We ran r2SCAN+rVV10 on an inhibitor layer of butanethiol (bound by BuSH → C4H9S* + ½ H2) on Mo(110), with half a layer of O in threefold hollows (2×1) (1.82 nm² cell) (remark: this method missed its lab check on layers' densities and losses) and found that its saturation coverage θ_sat (filled until no sites remain or further molecules gain over 1.3 eV less than the first) is 5.0 molecules per nm².
When an inhibitor layer of hexanethiol (bound by HexSH → C6H13S* + ½ H2) on clean W(110) (1.48 nm² cell) is calculated with optB88-vdW//r2SCAN+rVV10 (remark: r2SCAN+rVV10 missed its lab check on layers' densities and losses), the saturation coverage θ_sat (filled until no sites remain or further molecules gain over 2.0 eV less than the first) is 6.1 molecules per nm².
When an inhibitor layer of ethanethiol (bound by EtSH → C2H5S* + ½ H2) on clean Cu(111) (1.48 nm² cell) is calculated with RPBE//r2SCAN+rVV10 (remark: r2SCAN+rVV10 missed its lab check on layers' densities and losses), the saturation coverage θ_sat (filled until no sites remain or further molecules gain over 1.0 eV less than the first) is 6.1 molecules per nm².
We ran r2SCAN+rVV10 on an inhibitor layer of phenol (bound by phenol → C6H5O* + ½ H2) on bare Ru(0001) (1.57 nm² cell) (remark: this method missed its lab check on layers' densities and losses) and found that its saturation coverage θ_sat (filled until no sites remain or further molecules gain over 2.0 eV less than the first) is 2.5 molecules per nm².